[vdW-DF-cx] In4Te3 [R-3m]: density ρ = 6.69 g/cc, energy relative to the most stable decomposition products = 7 meV per atom, electronic density of states at the Fermi level N(E_F) = 0.55 per eV per atom
[r²SCAN] CdAlGe3Si3AsS(10-14) [R3m] (remark: may be polar): surface formation energy = 1.1 J/m2
[r²SCAN] AlSi2As [R3m]: density ρ = 3.05 g/cc, atomisation energy per atom = 4.23 eV atom⁻¹, electronic density of states at the Fermi level N(E_F) = 0.063 per eV per atom
[HSE06] orthorhombic Y2TiO5 [Pnma]: calculated lowest direct bandgap = 5.33 eV, calculated SOC-corrected band gap = 5.20 eV
[HSE06] Li2CuVO4 [Pmn2_1]: E_form = -2.1 eV atom⁻¹
[Boltzmann equation in PET-MAD, on a structure that the potential relaxed and DFT didn't] KLaO2 [R-3m], temperature: 300: proportion of lattice thermal conductivity due to interband phonon tunnelling at room temperature (Boltzmann transport, machine-learned interatomic potential) = 3.50 %, 4ph share of the total scattering rate of heat-carrying phonons at room temperature (phonon BTE with an ML potential) = 10.9 %, phonon mean free path at which the normalized cumulative κ_L reaches 0.5 (BTE with an MLFF, T = 300 K) = 12.7 nm, a-axis lattice thermal conductivity at room temperature (BTE, machine-learned potential) = 5.68 W/(m·K), b-axis lattice thermal conductivity at room temperature (machine-learned interatomic potential, phonon BTE) = 5.68 W/(m·K), κ_L,c(300 K) from MLIP + phonon BTE = 2.11 W/(m·K)
[phonons alone in PBEsol, with the spins held in order, at 300 K] Co12Pt17 [I-43m]: mean free path of conduction electrons at room temperature limited by lattice vibrations alone = 12.0 nm, ρ_ph(300 K) = 27.85 micro-ohm cm
[r²SCAN] MgBeSi2N4 [Pmn2_1]: E_form = -1.3 eV atom⁻¹
[r²SCAN+DMFT at 600 K with no U on the anions] Sc8Hf3TaN12 [C2]: DMFT optical spectral weight below 0.5 eV relative to band theory = 102 %, T_vis of a 10 nm film from DMFT = 88 %, solar absorptance α_s of the smooth metallic surface (DMFT) = 36 %, α_DMFT(λ = 633 nm) = 37.2 per μm, DMFT-calculated reflectivity R at λ = 633 nm = 72 %, band gap in the paramagnetic state (DMFT optics) = 0.0 eV
[r²SCAN] Cu2HgSiSe2S2 [C2]: r2SCAN Boltzmann-transport lattice thermal conductivity κ_l along the best-conducting direction at room temperature = 1.51 W/(m·K)
[r²SCAN] Cu6SnO3 [R-3]: average volume per atom = 12 Å3/atom
[r²SCAN] Ba2SrC6F5 [P3m1]: average volume per atom = 15 Å3/atom
[linear response in r²SCAN] PdBe2 [P6_3/mmc], spin-orbit: if heavy: electron-phonon coupling strength = 0.37
[r²SCAN+rVV10] As4Te3S3 [P1]: average volume per atom = 28 Å3/atom
[r²SCAN] LiAuSb [F-43m]: electrical resistivity at 300 K = 44 micro-ohm cm
[PBEsol] VSiB [Cmcm]: bulk modulus B = 238 GPa
[r²SCAN+rVV10] CH2B3N3 [Pmm2]: average volume per atom = 8 Å3/atom
[r²SCAN] Cd2SnGe2Te3Se2 [P3m1]: E_form = -0.3 eV atom⁻¹
[r²SCAN] ThOsSb3 [Pbcm]: E_form = -0.5 eV atom⁻¹
[r²SCAN] CaAs2O6 [P63/mcm]: average volume per atom = 12 Å3/atom
[r²SCAN with the gap of HSE06, with independent particles] BaCaMgTe3 [R3m]: 532 nm k value of the film = 0.02, thin-film refractive index (n) at λ = 532 nm = 2.71
[r²SCAN] NdCu2BS4 [P3121], temperature: 300: r2SCAN Boltzmann-transport lattice thermal conductivity κ_l along the best-conducting direction at room temperature = 2.45 W/(m·K), directionally averaged lattice thermal conductivity κ_l at room temperature for a monoisotopic composition (Peierls–Boltzmann equation, r2SCAN) = 2.41 W/(m·K), four-phonon scattering fraction for heat-carrying modes at room temperature from the Boltzmann transport equation with r2SCAN = 6.0 %, phonon mean free path at 50% cumulative lattice thermal conductivity at room temperature (BTE, r2SCAN) = 57.3 nm, κ_lat along the a axis at room temperature from the phonon Boltzmann equation in r2SCAN = 2.45 W/(m·K), lattice thermal conductivity along the b axis at room temperature (BTE, r2SCAN) = 2.45 W/(m·K)
[r²SCAN] Na2Cr3Hf4Si3O24 [P1]: density ρ = 4.07 g/cc, atomisation energy per atom = 6.09 eV atom⁻¹
[r²SCAN] CoPtSi(001) [Pnma]: surface formation energy = 1.9 J/m2